At the BEEF-vdW level, orthorhombic Ba₂Au₃Ga (Pmm2) shows a theoretical energy gap of 0.00 eV. According to HSE, tetragonal LaGaAl₃ (I4mm) has a theoretical energy gap of 0.00 eV. According to HSE06+D3, In2TeSe (Cm) (+2% uniaxial strain along [010]) has a theoretical energy gap of 1.02 eV. According to HSE, LiBa4AgC2O10 (I-42m) has a theoretical energy gap of 3.20 eV. At the r²SCAN level, Ga4N2AsSb (P3m1) shows a theoretical energy gap of 0.00 eV. At the TM level, monoclinic MgV₂O₆ (C2/m) (remark: doubtful: the cells may differ in a second way, such as a distortion that only some of them made, so their differences needn't come from the stated change) shows a theoretical energy gap of 2.72 eV. According to HISS, ZrRuCoAl (F-43m) has a theoretical energy gap of 1.00 eV. According to vdW-DF3-opt1, tetragonal ordered LaY₂Sn₀.₅Si₀.₅C (I4/mmm) has a theoretical energy gap of 0.00 eV. According to GW (G0W0@HSE06), trigonal Ga₆Se₅S (P3m1) (at 1.5 GPa) has a theoretical energy gap of 2.11 eV. At the BLYP level, hexagonal Co₄PtNi (P6/mmm) (at 12 GPa) shows a theoretical energy gap of 0.00 eV. According to GGA-PBEsol, orthorhombic ordered Ge₀.₁Si₀.₉ (Imm2) has a theoretical energy gap of 0.40 eV. At the HSE level, tetragonal ordered BeMgS₀.₅Te₁.₅ (P-4m2) shows a theoretical energy gap of 2.69 eV. At the HISS level, orthorhombic CuGaSTe (I2₁2₁2₁) shows a theoretical energy gap of 1.89 eV. According to PBEsol+DMFT, monoclinic NiPt₃Al (Cm) has a theoretical energy gap of 0.00 eV. At the HISS+SOC level, Rb2KTeH (P4/mmm) shows a theoretical energy gap of 3.29 eV. At the SCAN level, orthorhombic BaPb₂F₆ (Immm) (at 2.5 GPa) shows a theoretical energy gap of 4.82 eV.